[SevenNet-0+D3(BJ) (machine-learned potential)] WMoSe4 (C2/m): V/N = 20.1 Å³ per atom
[GGA-PBEsol] KLaTi2O6 (I-42m, no. 121) (remark: without LO-TO splitting): ω_max(Γ) = 801 cm-1
[r2SCAN meta-GGA] Rb2KAsClF5 (I4mm): CBM effective mass = 1.72 m0
[r2SCAN meta-GGA] GaBSb2 (R3m, no. 160), (11-20) surface, 8.0 Å thick: surface energy σ = 0.51 J/m²